DFT results

Crystal & Symmetry & Functional & Shear modulus [GPa] & Young's modulus [GPa] \\
\hline
Mg7 Sn1 Y2 & P4/mmm & r2SCAN & 22 & 56 \\
NaSr2Th2Os6Si6 & I4/mmm & r2SCAN & 45 & 107 \\
ScGaO3 & P63/mmc & r2SCAN & 93 & 242 \\
Cu3 O4 & C2/m & r2SCAN+U+rVV10 & 36 & 98 \\
PbTi2O6 & C2/m & r2SCAN+rVV10 & 67 & 176 \\
In2 Ni1 Pr1 & Cmcm & r2SCAN & 38 & 99 \\
As2 Cu1 Ga1 K2 & P42/m & r2SCAN+rVV10 & 11 & 28 \\
As2 Ba3 Ga4 O14 & P321 & r2SCAN & 28 & 77 \\